Computed values

Cs2TlBiF6 in #225
functional: r2SCAN meta-GGA
stiffness matrix element C11: 67.8 GPa
stiffness matrix element C12: 15.2 GPa
stiffness matrix element C44: 4.4 GPa

BaAu2SnBi in #11
functional: r2SCAN+rVV10
mean Bader charge on barium atoms: 1.33 e
mean Bader charge on gold atoms: -0.89 e
mean Bader charge on tin atoms: 0.39 e
mean Bader charge on bismuth atoms: 0.06 e